Calculated properties

Ni7Pt in Fm-3m, (100) surface, ending in 4 Ni over Ni3Pt / r²SCAN / WF: 4.92 eV
orthorhombic Sc2TeSe2 in Immm, Sc_i / r²SCAN+rVV10 with HSE06 band edges (remark: further charges may be stable) / unpaired electron number in the q = +3 state: 0.00 / unpaired electron number in the q = +2 state: 1